Simulation summary

amorphous In-Ga-Zn oxide (In:Ga:Zn = 10:1:1), In atom (bonded to 6 O at 2.07 to 2.58 Å), defect-free, quenched sample 3 by LAK on r²SCAN geometries (remark: such values missed their lab check, which had only other elements; a learned potential made the glass) → nuclear quadrupole interaction constant C_Q(¹¹⁵In) 184 MHz
InGaZnO4 (amorphous), In atom (bonded to 5 O; 2.50 Å from the defect) at interstitial H (charge +1; as a hydroxyl; nearest metals In at 2.5 Å, Ga at 2.5 Å, Zn at 2.5 Å, In at 2.5 Å and In at 3.0 Å) by LAK on r²SCAN geometries (remark: such values missed their lab check, which had only other elements; a learned potential made the glass; the sign means little, as η is near 1) → nuclear quadrupole interaction constant C_Q(¹¹⁵In) -306 MHz
amorphous In-Ga-Zn oxide (In:Ga:Zn = 1:2:1), In atom (bonded to 5 O; 2.64 Å from the defect) at interstitial H (charge -1; as a hydroxyl; nearest metals Ga at 2.3 Å, Zn at 2.3 Å, In at 2.6 Å, Ga at 2.8 Å and Ga at 3.0 Å) by r²SCAN (remark: such values missed their lab check, which had only other elements; a learned potential made the glass; it may ionize in a larger cell; metals trap two of the electrons, and in HSE06 such forms are almost never as stable as charge +1) → nuclear quadrupole interaction constant C_Q(¹¹⁵In) 322 MHz, electric-field-gradient (EFG) asymmetry η 0.72
amorphous In-Ga-O with In:Ga = 3:1, In atom (bonded to 5 O and 1 H; to 6 O without the defect; 2.07 Å from the defect) at an O vacancy holding two H (charge 0; as two H on metals; the missing O was bonded to 2 In and 2 Ga; nearest metals Ga at 2.1 Å, In at 2.1 Å, Ga at 2.2 Å, In at 2.5 Å and Ga at 3.3 Å) by r²SCAN (remark: such values missed their lab check, which had only other elements; a learned potential made the glass; the sign means little, as η is near 1) → nuclear quadrupole interaction constant C_Q(¹¹⁵In) -213 MHz, electric-field-gradient (EFG) asymmetry η 0.97
amorphous InGaZnO_x (In/Ga/Zn molar ratio 4/2/3), In atom (bonded to 5 O; 3.58 Å from the defect) at an O vacancy (charge +2; the missing O was bonded to 1 Ga and 2 Zn; nearest metals Zn at 2.0 Å, Ga at 2.1 Å, Zn at 2.3 Å, In at 3.5 Å and Ga at 3.6 Å) by HSE06 on r²SCAN geometries (remark: such values missed their lab check, which had only other elements; a learned potential made the glass) → nuclear quadrupole interaction constant C_Q(¹¹⁵In) 250 MHz
In2O3 (amorphous), In atom (neighbours O at 2.11, 2.14, 2.20, 2.20 and 2.23 Å; H at 1.90 Å; nearest metal In at 3.11 Å; 1.9 Å from the defect) at interstitial H (charge -1; as H on metal; nearest metals In at 1.9 Å, In at 2.0 Å, In at 2.8 Å, In at 2.8 Å and In at 3.3 Å) by LAK on r²SCAN geometries (remark: such values missed their lab check, which had only other elements; a learned potential made the glass; usually not the lowest form at this charge) → nuclear quadrupole interaction constant C_Q(¹¹⁵In) 78 MHz, electric-field-gradient (EFG) asymmetry η 0.58
amorphous In-Ga-Zn oxide (In:Ga:Zn = 1:3:6), In atom (bonded to 5 O; 3.73 Å from the defect) at an O vacancy holding one H (charge -1; as H on metal; the missing O was bonded to 2 Ga and 2 Zn; nearest metals Ga at 1.3 Å, Zn at 1.8 Å, Zn at 2.0 Å, Zn at 3.1 Å and Ga at 3.6 Å) by r²SCAN (remark: such values missed their lab check, which had only other elements; a learned potential made the glass; metals trap two of the electrons, and in HSE06 such forms are almost never as stable as charge +1; includes a lasting rearrangement of the glass) → nuclear quadrupole interaction constant C_Q(¹¹⁵In) 250 MHz, electric-field-gradient (EFG) asymmetry η 0.88
amorphous In-Ga-O with In:Ga = 1:1, In atom (with a share of the trapped electrons; neighbours O at 2.07, 2.13, 2.20 and 2.22 Å; nearest metal Ga at 2.99 Å; 1.97 Å from the defect) at an O vacancy (charge 0; the missing O was bonded to 3 In; nearest metals In at 1.8 Å, In at 2.0 Å, In at 2.0 Å, Ga at 3.2 Å and In at 3.6 Å) by LAK on r²SCAN geometries (remark: such values missed their lab check, which had only other elements; a learned potential made the glass) → nuclear quadrupole interaction constant C_Q(¹¹⁵In) -210 MHz, electric-field-gradient (EFG) asymmetry η 0.29
amorphous In-Zn-O with In:Zn = 5:1, In atom (bonded to 6 O; 3.20 Å from the defect) at interstitial H (charge -1; as H on metal; nearest metals In at 2.0 Å, In at 2.0 Å, In at 2.7 Å, In at 3.1 Å and In at 3.2 Å) by HSE06 on r²SCAN geometries (remark: such values missed their lab check, which had only other elements; a learned potential made the glass; usually not the lowest form at this charge; includes a lasting rearrangement of the glass) → nuclear quadrupole interaction constant C_Q(¹¹⁵In) 249 MHz
amorphous InGaZnO_x (In/Ga/Zn molar ratio 5/1/6), In atom (with a share of the trapped electrons; neighbours O at 2.07, 2.11, 2.16 and 2.29 Å; nearest metal Zn at 2.69 Å; 2.02 Å from the defect) at an O vacancy (charge 0; the missing O was bonded to 2 In and 2 Zn; nearest metals Zn at 1.7 Å, In at 1.8 Å, In at 2.0 Å, Zn at 2.4 Å and Zn at 3.1 Å) by HSE06 on r²SCAN geometries (remark: such values missed their lab check, which had only other elements; a learned potential made the glass) → nuclear quadrupole interaction constant C_Q(¹¹⁵In) -218 MHz, electric-field-gradient (EFG) asymmetry η 0.78
amorphous InGaZnO_x (In/Ga/Zn molar ratio 3/1/2), In atom (bonded to 5 O; 3.98 Å from the defect) at an O vacancy (charge +2; the missing O was bonded to 2 In and 1 Zn; nearest metals Zn at 2.0 Å, In at 2.3 Å, In at 2.6 Å, Ga at 3.2 Å and Zn at 3.3 Å) by HSE06 on r²SCAN geometries (remark: such values missed their lab check, which had only other elements; a learned potential made the glass) → nuclear quadrupole interaction constant C_Q(¹¹⁵In) 186 MHz
amorphous In-Zn-O with In:Zn = 1:1, In atom (bonded to 4 O; to 5 O without the defect; 2.59 Å from the defect) at interstitial H (charge -1; as a hydroxyl; nearest metals Zn at 2.5 Å, Zn at 2.5 Å, Zn at 2.6 Å, In at 2.6 Å and In at 2.6 Å) by r²SCAN (remark: such values missed their lab check, which had only other elements; a learned potential made the glass; metals trap two of the electrons, and in HSE06 such forms are almost never as stable as charge +1; the sign means little, as η is near 1) → nuclear quadrupole interaction constant C_Q(¹¹⁵In) -136 MHz, electric-field-gradient (EFG) asymmetry η 0.96
amorphous In-Zn-O with In:Zn = 2:1, In atom (bonded to 6 O at 2.11 to 2.27 Å), defect-free quenched configuration #1 by r²SCAN with semicore states (remark: such values missed their lab check, which had only other elements; a learned potential made the glass) → nuclear quadrupole interaction constant C_Q(¹¹⁵In) 218 MHz
amorphous In-Ga-O with In:Ga = 2:1, In atom (bonded to 6 O at 2.10 to 2.24 Å), defect-free quenched configuration #1 by LAK on r²SCAN geometries (remark: such values missed their lab check, which had only other elements; a learned potential made the glass; the sign means little, as η is near 1) → nuclear quadrupole interaction constant C_Q(¹¹⁵In) 111 MHz
amorphous InGaZnO_x (In/Ga/Zn molar ratio 2/2/1), In atom (with a share of the trapped electrons; neighbours O at 2.11, 2.17 and 2.19 Å; nearest metal In at 2.91 Å; 3.69 Å from the defect) at interstitial H (charge -1; as a hydroxyl; nearest metals Zn at 2.5 Å, Ga at 2.5 Å, In at 2.8 Å, Zn at 2.8 Å and In at 3.0 Å) by r²SCAN (remark: such values missed their lab check, which had only other elements; a learned potential made the glass; metals trap two of the electrons, and in HSE06 such forms are almost never as stable as charge +1) → nuclear quadrupole interaction constant C_Q(¹¹⁵In) 266 MHz, electric-field-gradient (EFG) asymmetry η 0.34
amorphous InGaZnO_x (In/Ga/Zn molar ratio 1/1/2), In atom (bonded to 6 O; 3.98 Å from the defect) at an O vacancy holding two H (charge +2; as one H on metal and a hydroxyl; the missing O was bonded to 1 In and 3 Zn; nearest metals Zn at 2.0 Å, Zn at 2.0 Å, In at 2.1 Å, Zn at 2.4 Å and Zn at 3.6 Å) by HSE06 on r²SCAN geometries (remark: such values missed their lab check, which had only other elements; a learned potential made the glass) → nuclear quadrupole interaction constant C_Q(¹¹⁵In) -117 MHz